Relaxed structures from a DFT study of Nb on Si's site at the Si core of the 30° Shockley partial in SiC (F-43m)

They can include metastable forms and reference structures, such as a clean host or a free molecule. Learned potentials proposed many of the starting structures, and made any amorphous part.

The defect in the perfect supercell (C288NbSi287, charge +1), relaxed in r2SCAN:
576
Lattice="16.0065 -15.0911 0 16.0065 15.0911 0 0 0 12.3218" pbc="T T T"
C 16.007 -13.204 0
Si 17.786 -12.576 0
C 12.449 -10.687 0
C 17.783 -10.69 0
Si 14.228 -10.059 0
Si 19.56 -10.064 0.001
C 8.892 -8.173 0
C 14.227 -8.174 0
C 19.558 -8.176 0.001
Si 21.331 -7.552 0.004
Si 10.671 -7.545 0
Si 16.004 -7.546 0
C 10.671 -5.659 0
C 16.003 -5.66 0
C 21.319 -5.661 0.009
Si 7.116 -5.03 0
Si 12.448 -5.031 0
Si 17.778 -5.03 0.001
Si 23.078 -5.024 0.031
C 7.115 -3.144 0
C 12.449 -3.145 0
C 17.783 -3.144 0
C 23.116 -3.141 0.003
C 28.461 -3.141 0.002
Si 3.561 -2.515 0
Si 8.893 -2.517 0
Si 14.227 -2.517 0
Si 19.558 -2.513 0.001
Si 24.879 -2.477 0.032
C 3.558 -0.629 0
C 8.893 -0.63 0
C 14.228 -0.63 0
C 19.562 -0.628 0
C 24.893 -0.606 0.009
C 30.238 -0.626 0
Si 0.005 0.003 0.001
Si 5.337 -0.002 0
Si 10.672 -0.004 0
Si 16.006 -0.001 0
Si 21.338 0.005 0.001
Si 26.68 0.013 0.004
C 5.335 1.885 0
C 10.672 1.883 0
C 16.007 1.886 0
C 21.341 1.888 0
C 26.677 1.892 0.001
Si 7.114 2.509 0.001
Si 12.451 2.508 0
Si 17.785 2.515 0
Si 23.118 2.522 0.001
Si 28.458 2.521 0.001
C 7.113 4.397 0
C 12.452 4.396 0.001
C 17.786 4.401 0
C 23.12 4.405 0
Si 8.891 5.015 0.002
Si 14.232 5.026 0
Si 19.564 5.031 0
Si 24.899 5.034 0
C 8.892 6.911 0.002
C 14.23 6.915 0.001
C 19.565 6.917 0
Si 10.683 7.497 0.017
Si 16.012 7.544 0
Si 21.344 7.547 0
C 16.012 9.432 0.001
C 21.344 9.432 0
Si 12.5 10.066 0.017
Si 17.793 10.061 0
C 17.788 11.947 0
Si 14.242 12.582 0.002
C 10.736 9.386 0.108
Si 15.118 -12.575 1.541
C 15.116 -10.69 1.54
C 20.452 -10.69 1.54
Si 11.56 -10.058 1.541
Si 16.894 -10.061 1.541
C 11.56 -8.174 1.54
C 16.893 -8.175 1.541
C 22.23 -8.175 1.54
Si 8.004 -7.544 1.54
Si 13.337 -7.545 1.54
Si 18.668 -7.547 1.542
C 8.004 -5.659 1.54
C 13.337 -5.66 1.54
C 18.665 -5.66 1.543
C 24.006 -5.659 1.543
Si 9.782 -5.031 1.54
Si 15.114 -5.031 1.54
Si 20.435 -5.029 1.549
C 4.448 -3.144 1.54
C 9.782 -3.145 1.54
C 15.116 -3.145 1.54
C 20.448 -3.143 1.542
C 25.787 -3.141 1.543
Si 6.227 -2.516 1.54
Si 11.56 -2.517 1.54
Si 16.892 -2.515 1.54
Si 22.22 -2.507 1.548
Si 27.571 -2.509 1.545
C 0.891 -0.628 1.541
C 6.226 -0.629 1.54
C 11.561 -0.631 1.54
C 16.895 -0.629 1.54
C 22.228 -0.625 1.542
C 27.567 -0.627 1.54
Si 2.671 0 1.541
Si 8.004 -0.003 1.541
Si 13.339 -0.004 1.54
Si 18.672 0.001 1.54
Si 24.002 0.016 1.549
Si 29.349 0.004 1.541
C 2.668 1.887 1.54
C 8.004 1.884 1.541
C 13.34 1.883 1.54
C 18.674 1.887 1.54
C 24.007 1.895 1.543
C 29.345 1.888 1.54
Si 4.447 2.513 1.541
Si 9.782 2.508 1.541
Si 15.118 2.512 1.54
Si 20.451 2.518 1.54
Si 25.787 2.522 1.542
C 9.783 4.397 1.542
C 15.119 4.4 1.54
C 20.453 4.403 1.54
C 25.788 4.404 1.541
Si 6.223 5.026 1.541
Si 11.566 5.012 1.546
Si 16.898 5.029 1.54
Si 22.231 5.034 1.54
C 16.898 6.916 1.54
C 22.232 6.918 1.54
Si 7.999 7.54 1.545
Si 13.349 7.538 1.545
Si 18.678 7.546 1.54
C 18.678 9.432 1.54
Si 15.136 10.062 1.546
Si 20.457 10.061 1.54
C 15.122 11.948 1.542
Si 16.903 12.578 1.541
Si 25.78 -5.024 1.586
C 11.57 6.898 1.553
C 13.36 9.429 1.553
C 16.007 -13.205 3.08
Si 17.786 -12.576 3.081
C 12.449 -10.689 3.081
C 17.784 -10.69 3.08
Si 14.227 -10.06 3.081
Si 19.562 -10.062 3.081
C 8.892 -8.173 3.081
C 14.226 -8.175 3.081
C 19.562 -8.175 3.081
Si 10.67 -7.545 3.081
Si 16.003 -7.546 3.081
Si 21.337 -7.547 3.082
C 10.67 -5.659 3.08
C 16.002 -5.66 3.081
C 21.337 -5.659 3.082
Si 7.116 -5.03 3.08
Si 12.448 -5.031 3.08
Si 17.777 -5.03 3.083
Si 23.11 -5.028 3.087
C 7.115 -3.144 3.08
C 12.449 -3.145 3.08
C 17.782 -3.144 3.081
C 23.117 -3.142 3.082
C 28.458 -3.144 3.081
Si 3.561 -2.515 3.081
Si 8.894 -2.517 3.081
Si 14.227 -2.517 3.08
Si 19.557 -2.512 3.082
Si 24.893 -2.506 3.088
C 3.559 -0.628 3.081
C 8.893 -0.63 3.081
C 14.228 -0.631 3.08
C 19.561 -0.627 3.081
C 24.897 -0.624 3.082
C 30.235 -0.629 3.08
Si 0.003 0.001 3.081
Si 5.337 -0.001 3.081
Si 10.672 -0.004 3.081
Si 16.005 -0.001 3.08
Si 21.337 0.005 3.082
Si 26.677 0.005 3.082
C 5.336 1.886 3.081
C 10.672 1.883 3.081
C 16.007 1.885 3.08
C 21.34 1.889 3.081
C 26.677 1.888 3.08
Si 7.114 2.512 3.081
Si 12.452 2.507 3.082
Si 17.785 2.515 3.08
Si 23.117 2.523 3.082
Si 28.456 2.518 3.081
C 7.114 4.401 3.081
C 12.454 4.393 3.084
C 17.786 4.401 3.08
C 23.119 4.406 3.081
Si 8.893 5.025 3.081
Si 14.232 5.025 3.082
Si 19.564 5.032 3.08
Si 24.898 5.034 3.081
C 8.894 6.916 3.081
C 14.233 6.913 3.083
C 19.565 6.917 3.08
Si 10.673 7.538 3.086
Si 16.014 7.544 3.082
Si 21.344 7.547 3.08
C 10.675 9.429 3.096
C 16.016 9.431 3.084
C 21.344 9.433 3.08
Si 12.458 10.062 3.086
Si 17.794 10.061 3.082
C 17.788 11.947 3.081
Si 14.233 12.578 3.081
Si 15.118 -12.575 4.621
C 15.117 -10.69 4.621
C 20.453 -10.69 4.621
Si 11.559 -10.059 4.621
Si 16.895 -10.061 4.621
C 11.559 -8.174 4.621
C 16.894 -8.175 4.621
C 22.231 -8.175 4.621
Si 8.004 -7.544 4.621
Si 13.337 -7.546 4.621
Si 18.67 -7.546 4.621
C 8.004 -5.659 4.621
C 13.336 -5.66 4.621
C 18.67 -5.659 4.621
C 24.008 -5.659 4.621
Si 9.782 -5.031 4.621
Si 15.113 -5.031 4.621
Si 20.445 -5.029 4.621
Si 25.785 -5.028 4.621
C 4.449 -3.144 4.621
C 9.782 -3.145 4.621
C 15.116 -3.145 4.621
C 20.449 -3.143 4.621
C 25.788 -3.142 4.621
Si 6.227 -2.515 4.621
Si 11.56 -2.517 4.621
Si 16.892 -2.515 4.621
Si 22.224 -2.51 4.621
Si 27.568 -2.512 4.621
C 0.89 -0.629 4.621
C 6.226 -0.629 4.621
C 11.561 -0.631 4.621
C 16.894 -0.629 4.621
C 22.229 -0.626 4.621
C 27.567 -0.628 4.621
Si 2.67 0 4.621
Si 8.005 -0.002 4.621
Si 13.34 -0.005 4.621
Si 18.671 0.002 4.621
Si 24.005 0.007 4.621
Si 29.347 0.002 4.621
C 2.668 1.886 4.621
C 8.004 1.886 4.621
C 13.341 1.881 4.621
C 18.673 1.887 4.621
C 24.008 1.89 4.621
C 29.345 1.887 4.621
Si 4.447 2.514 4.621
Si 9.783 2.51 4.621
Si 15.119 2.511 4.621
Si 20.45 2.518 4.621
Si 25.787 2.519 4.621
C 9.783 4.4 4.621
C 15.12 4.399 4.621
C 20.452 4.403 4.621
C 25.788 4.403 4.621
Si 6.223 5.028 4.621
Si 11.563 5.022 4.621
Si 16.899 5.029 4.621
Si 22.23 5.035 4.621
C 11.565 6.912 4.621
C 16.9 6.915 4.621
C 22.231 6.919 4.621
Si 8.001 7.543 4.621
Si 13.345 7.542 4.621
Si 18.679 7.546 4.621
C 13.345 9.43 4.621
C 18.68 9.432 4.621
Si 15.126 10.061 4.621
Si 20.458 10.061 4.621
C 15.12 11.947 4.621
Si 16.901 12.577 4.621
C 10.675 9.429 6.146
C 16.007 -13.205 6.161
Si 17.786 -12.576 6.161
C 12.449 -10.689 6.161
C 17.784 -10.69 6.161
Si 14.227 -10.06 6.161
Si 19.562 -10.062 6.161
C 8.892 -8.173 6.161
C 14.226 -8.175 6.161
C 19.562 -8.175 6.161
Si 10.67 -7.545 6.161
Si 16.003 -7.546 6.16
Si 21.337 -7.547 6.16
C 10.67 -5.659 6.161
C 16.002 -5.66 6.16
C 21.337 -5.659 6.16
Si 7.116 -5.03 6.161
Si 12.448 -5.031 6.161
Si 17.777 -5.03 6.159
Si 23.11 -5.028 6.154
C 7.115 -3.144 6.161
C 12.449 -3.145 6.161
C 17.782 -3.144 6.16
C 23.117 -3.142 6.16
C 28.458 -3.144 6.16
Si 3.561 -2.515 6.161
Si 8.894 -2.517 6.161
Si 14.227 -2.517 6.161
Si 19.557 -2.512 6.159
Si 24.893 -2.506 6.154
C 3.559 -0.628 6.161
C 8.893 -0.63 6.161
C 14.228 -0.631 6.161
C 19.561 -0.627 6.16
C 24.897 -0.624 6.16
C 30.235 -0.629 6.161
Si 0.003 0.001 6.161
Si 5.337 -0.001 6.161
Si 10.672 -0.004 6.161
Si 16.005 -0.001 6.161
Si 21.337 0.005 6.159
Si 26.677 0.005 6.16
C 5.336 1.886 6.161
C 10.672 1.884 6.16
C 16.007 1.885 6.161
C 21.34 1.889 6.16
C 26.677 1.888 6.161
Si 7.114 2.512 6.161
Si 12.452 2.507 6.159
Si 17.785 2.515 6.161
Si 23.117 2.523 6.159
Si 28.456 2.518 6.16
C 7.114 4.401 6.161
C 12.454 4.393 6.158
C 17.786 4.401 6.161
C 23.119 4.406 6.16
Si 8.893 5.025 6.16
Si 14.232 5.025 6.16
Si 19.564 5.032 6.161
Si 24.898 5.034 6.16
C 8.894 6.916 6.161
C 14.233 6.913 6.159
C 19.565 6.917 6.161
Si 10.673 7.538 6.155
Si 16.014 7.544 6.16
Si 21.344 7.547 6.161
C 16.016 9.431 6.158
C 21.344 9.433 6.161
Si 12.458 10.062 6.155
Si 17.794 10.061 6.159
C 17.788 11.947 6.16
Si 14.233 12.578 6.16
Si 15.118 -12.575 7.701
C 15.116 -10.69 7.701
C 20.452 -10.69 7.701
Si 11.56 -10.058 7.701
Si 16.894 -10.061 7.701
C 11.56 -8.174 7.701
C 16.893 -8.175 7.701
C 22.23 -8.175 7.701
Si 8.004 -7.544 7.701
Si 13.337 -7.545 7.701
Si 18.668 -7.547 7.7
C 8.004 -5.659 7.701
C 13.337 -5.66 7.701
C 18.665 -5.66 7.698
C 24.007 -5.659 7.698
Si 9.782 -5.031 7.701
Si 15.114 -5.031 7.701
Si 20.435 -5.029 7.692
Si 25.78 -5.024 7.656
C 4.448 -3.144 7.701
C 9.782 -3.145 7.701
C 15.116 -3.145 7.701
C 20.448 -3.143 7.699
C 25.787 -3.141 7.698
Si 6.227 -2.516 7.701
Si 11.56 -2.517 7.701
Si 16.892 -2.515 7.701
Si 22.22 -2.507 7.694
Si 27.571 -2.509 7.696
C 0.891 -0.628 7.701
C 6.226 -0.629 7.701
C 11.561 -0.631 7.701
C 16.895 -0.629 7.701
C 22.228 -0.625 7.699
C 27.567 -0.627 7.701
Si 2.671 0 7.701
Si 8.004 -0.003 7.701
Si 13.339 -0.004 7.701
Si 18.672 0.001 7.701
Si 24.002 0.016 7.692
Si 29.349 0.004 7.7
C 2.668 1.887 7.701
C 8.004 1.884 7.701
C 13.34 1.883 7.701
C 18.674 1.887 7.701
C 24.007 1.895 7.698
C 29.345 1.888 7.701
Si 4.447 2.513 7.701
Si 9.782 2.508 7.7
Si 15.118 2.512 7.701
Si 20.451 2.518 7.701
Si 25.787 2.522 7.699
C 9.783 4.397 7.7
C 15.119 4.4 7.701
C 20.453 4.403 7.701
C 25.788 4.404 7.701
Si 6.223 5.026 7.7
Si 11.566 5.012 7.695
Si 16.898 5.029 7.701
Si 22.231 5.034 7.701
C 11.57 6.898 7.689
C 16.898 6.916 7.701
C 22.232 6.918 7.701
Si 7.999 7.54 7.696
Si 13.349 7.538 7.697
Si 18.678 7.546 7.701
C 13.36 9.429 7.688
C 18.678 9.432 7.701
Si 15.136 10.062 7.695
Si 20.457 10.061 7.701
C 15.122 11.948 7.7
Si 16.903 12.578 7.7
C 10.736 9.386 9.133
C 16.007 -13.204 9.241
Si 17.786 -12.576 9.241
C 12.449 -10.687 9.241
C 17.783 -10.69 9.241
Si 14.228 -10.059 9.241
Si 19.56 -10.064 9.241
C 8.892 -8.173 9.241
C 14.227 -8.174 9.241
C 19.558 -8.176 9.241
Si 21.331 -7.552 9.237
Si 10.671 -7.545 9.241
Si 16.004 -7.546 9.241
C 10.671 -5.659 9.241
C 16.003 -5.66 9.241
C 21.319 -5.661 9.233
Si 7.116 -5.03 9.241
Si 12.448 -5.031 9.241
Si 17.778 -5.03 9.241
Si 23.078 -5.024 9.21
C 7.115 -3.144 9.241
C 12.449 -3.145 9.241
C 17.783 -3.144 9.241
C 23.116 -3.141 9.239
C 28.461 -3.141 9.24
Si 3.561 -2.515 9.241
Si 8.893 -2.517 9.241
Si 14.227 -2.517 9.242
Si 19.558 -2.513 9.241
Si 24.879 -2.477 9.21
C 3.558 -0.629 9.241
C 8.893 -0.63 9.241
C 14.228 -0.631 9.242
C 19.562 -0.628 9.241
C 24.893 -0.606 9.233
C 30.238 -0.626 9.241
Si 0.005 0.003 9.241
Si 5.337 -0.002 9.241
Si 10.672 -0.004 9.241
Si 16.006 -0.001 9.242
Si 21.338 0.005 9.241
Si 26.68 0.013 9.237
C 5.335 1.885 9.241
C 10.672 1.883 9.241
C 16.007 1.886 9.242
C 21.341 1.888 9.241
C 26.677 1.892 9.241
Si 7.114 2.509 9.241
Si 12.451 2.508 9.241
Si 17.785 2.515 9.242
Si 23.118 2.522 9.241
Si 28.458 2.521 9.241
C 7.113 4.397 9.241
C 12.452 4.396 9.24
C 17.786 4.401 9.242
C 23.12 4.405 9.241
Si 8.891 5.015 9.239
Si 14.232 5.026 9.241
Si 19.564 5.031 9.242
Si 24.899 5.034 9.241
C 8.892 6.911 9.24
C 14.23 6.915 9.241
C 19.565 6.917 9.242
Si 10.683 7.496 9.224
Si 16.012 7.544 9.241
Si 21.344 7.547 9.241
C 16.012 9.432 9.24
C 21.344 9.432 9.241
Si 12.5 10.066 9.224
Si 17.793 10.061 9.241
C 17.788 11.947 9.241
Si 14.242 12.582 9.239
Si 15.121 -12.571 10.782
C 15.118 -10.687 10.782
C 20.447 -10.696 10.782
Si 11.56 -10.058 10.782
Si 16.895 -10.06 10.782
C 11.56 -8.173 10.782
C 16.893 -8.175 10.782
C 22.214 -8.192 10.782
Si 8.004 -7.544 10.782
Si 13.338 -7.545 10.782
Si 18.669 -7.547 10.782
C 8.004 -5.659 10.782
C 13.338 -5.66 10.782
C 18.668 -5.66 10.782
C 23.881 -5.705 10.782
Si 9.782 -5.031 10.782
Si 15.114 -5.031 10.782
Si 20.439 -5.029 10.782
Nb 25.787 -5.029 10.781
C 4.448 -3.144 10.782
C 9.782 -3.145 10.782
C 15.116 -3.145 10.782
C 20.45 -3.144 10.782
C 25.788 -3.007 10.782
Si 6.227 -2.516 10.782
Si 11.56 -2.517 10.782
Si 16.893 -2.515 10.782
Si 22.222 -2.509 10.782
Si 27.605 -2.478 10.782
C 0.891 -0.628 10.782
C 6.226 -0.63 10.782
C 11.561 -0.631 10.782
C 16.895 -0.629 10.782
C 22.23 -0.626 10.782
C 27.577 -0.607 10.782
Si 2.67 -0.001 10.782
Si 8.004 -0.004 10.782
Si 13.339 -0.004 10.782
Si 18.672 0.001 10.782
Si 24.003 0.013 10.782
Si 29.358 0.014 10.782
C 2.667 1.885 10.782
C 8.003 1.884 10.782
C 13.34 1.883 10.782
C 18.674 1.887 10.782
C 24.008 1.893 10.782
C 29.349 1.894 10.782
Si 4.444 2.51 10.782
Si 9.782 2.507 10.782
Si 15.118 2.512 10.782
Si 20.451 2.518 10.782
Si 25.788 2.522 10.782
C 9.783 4.397 10.782
C 15.118 4.4 10.782
C 20.453 4.403 10.782
C 25.788 4.404 10.782
Si 6.216 5.014 10.782
Si 11.564 5.015 10.782
Si 16.898 5.029 10.782
Si 22.231 5.034 10.782
C 11.564 6.91 10.782
C 16.898 6.916 10.782
C 22.232 6.918 10.782
Si 7.981 7.497 10.782
Si 13.348 7.539 10.782
Si 18.678 7.546 10.782
C 13.346 9.431 10.782
C 18.678 9.432 10.782
Si 15.133 10.062 10.782
Si 20.457 10.061 10.782
C 15.121 11.948 10.782
Si 16.903 12.578 10.782
